compound; symmetry; theory; reflectivity at 450 nm [%]; reflectivity at 550 nm [%]; reflectivity at 633 nm [%]; reflectivity at 650 nm [%]
orthorhombic La2Cu3Zn5; #72; r²SCAN; 56; 59; 65; 66
Sc2Pd3Si4; Cmce; r²SCAN; 48; 51; 53; 53
Hf4In2BN; P-3m1; r²SCAN; 48; 53; 54; 54
rhombohedral Mg2Ni3Ge; #166; r²SCAN; 49; 55; 62; 63
orthorhombic Ni2RhPd; #47; r²SCAN; 68; 72; 75; 75
monoclinic Y5GaS5; #12; r²SCAN; 23; 22; 23; 24
Ba2Pt5Si4; C2/m; r²SCAN; 39; 42; 45; 45
tetragonal Ti2TaGe; #123; r²SCAN; 51; 52; 54; 55
hexagonal TbCuPb; #186; r²SCAN; 49; 56; 59; 59
monoclinic Co3NiB4; #6; r²SCAN; 49; 57; 60; 60
hexagonal HfPdAl; #190; r²SCAN; 54; 58; 55; 55
tetragonal CrMnRh2; #123; r²SCAN; 64; 59; 58; 57
monoclinic Ag8AuIn2; #12; r²SCAN; 70; 80; 80; 81
cubic ScHfCoCu; #216; r²SCAN; 39; 48; 54; 53
hexagonal InMo3Te3; #176; r2SCAN+rVV10; 50; 50; 49; 48
Eu3HgO; Pm-3m; r2SCAN+rVV10; 39; 46; 40; 40
trigonal WAlSi; #153; r²SCAN; 40; 43; 44; 44
tetragonal CaAg2SbS4; #119; r²SCAN; 33; 27; 31; 33
RhPd3Ge4; Pm; r²SCAN; 52; 52; 51; 51
monoclinic Mg2Cu3Au4; #12; r²SCAN; 55; 67; 83; 85
orthorhombic ZrNi4Zn3; #51; r²SCAN; 51; 54; 54; 55
hexagonal Y3Mg3PtAl2; #189; r²SCAN; 48; 65; 62; 62
tetragonal YPdAl6; #123; r²SCAN; 60; 59; 60; 61
orthorhombic Ca5LaGa6; #65; r²SCAN; 60; 57; 63; 63
rhombohedral BaPdPt2Ga4; #166; r²SCAN; 34; 61; 68; 68
orthorhombic Zr3Pt; #63; r²SCAN; 57; 60; 61; 61
orthorhombic Pd5Zn3; #55; r²SCAN; 57; 60; 63; 64
orthorhombic BaRh2Si; #59; r²SCAN; 46; 51; 50; 49
monoclinic Mg8Ag2Sn; #12; r²SCAN; 80; 78; 80; 80
Ti3C2 MXene; #194; r²SCAN; 43; 46; 52; 53
La2MgPd3Si4; P-4m2; r²SCAN; 43; 47; 51; 50
orthorhombic CaMgAgZn2; #44; r²SCAN; 68; 80; 87; 87